LaPdGa (P-62m) by r2SCAN (remark: metallic, and in good metals electrons carry most of the heat) -> bulk over shear modulus 2.71, longitudinal sound speed 3.94 km/s, transverse sound speed 1.96 km/s, mean sound speed 2.20 km/s, Debye temperature 235 K, minimum lattice thermal conductivity 0.56 W/(m K)